At the RPBE level, RuSi [Pm-3m] (in shear on (123) along [-1-11], other stresses relaxed) (remark: not checked against measurements; in r2SCAN an instability sets in before the peak) shows an engineering shear strain at the peak stress of 21 %.
According to r2SCAN, chromium disilicide [P6$_{2}$22] (C40, [1$\bar{1}$00](11$\bar{2}$1) shear, all other σ$_{ij}$ = 0) (remark: not checked against measurements) has an engineering shear strain at the peak stress of 21 %.
According to RPBE, trinickel aluminide [Pm$\bar{3}$m] (L1₂, sheared along [$\bar{1}$$\bar{1}$2] on (111), normal and other shear stresses relaxed) (remark: not checked against measurements; in PBEsol an instability sets in before the peak) has an engineering shear strain at the peak stress of 28 %.
According to PBEsol, hafnium disilicide [Cmcm] (C49-type, c < a < b, shear on the (100) plane in the [001] direction, all other stresses relaxed) (remark: not checked against measurements; in r2SCAN an instability sets in before the peak) has an engineering shear strain at the peak stress of 24.5 %.
At the RPBE level, CdS [P63mc] (wurtzite structure, in shear on (0001) along [2-1-10], other stresses relaxed) (remark: not checked against measurements) shows an engineering shear strain at the peak stress of 31.5 %.
According to r2SCAN, platinum monosilicide [Pnma] (MnP-type, b < a < c, (010)[001] shear, all other stress components relaxed) (remark: not checked against measurements; in r2SCAN the structure is unstable, or nearly so, even before it's strained; earlier instabilities weren't tested) has an engineering shear strain at the peak stress of 17.5 %.
At the r2SCAN level, zirconium mononitride [Fm$\bar{3}$m] (sheared along [$\bar{1}$$\bar{1}$2] on (111), cell otherwise free to relax) (remark: not checked against measurements; in r2SCAN an instability sets in before the peak) shows an engineering shear strain at the peak stress of 22.8 %.
According to RPBE, HfC [Fm-3m] (in shear on (111) along [11-2], other stresses relaxed) (remark: not checked against measurements; in r2SCAN an instability sets in before the peak) has an engineering shear strain at the peak stress of 42 %.
According to PBEsol, elemental iron [Im$\bar{3}$m] (sheared along [001] on (110), cell otherwise free to relax) (remark: not checked against measurements; functionals differ widely for this metal; in PBEsol an instability sets in before the peak) has an engineering shear strain at the peak stress of 28 %.
According to RPBE, aluminium arsenide [F$\bar{4}$3m] (sheared along [1$\bar{1}$0] on (110), cell otherwise free to relax) (remark: not checked against measurements; another distortion may set in much earlier) has an engineering shear strain at the peak stress of 42 %.
According to r2SCAN, titanium trialuminide [I4/mmm] (D0₂₂-type, [010] shear on (001), only the resolved shear stress nonzero) (remark: not checked against measurements) has an engineering shear strain at the peak stress of 22.8 %.
At the r2SCAN level, intermetallic Ni$_{3}$Sn$_{4}$ [C2/m] (Ni3Sn4-type structure, axes b < c < a, β = 105°, in shear on (001) along [010], other stresses relaxed) (remark: not checked against measurements) shows an engineering shear strain at the peak stress of 17 %.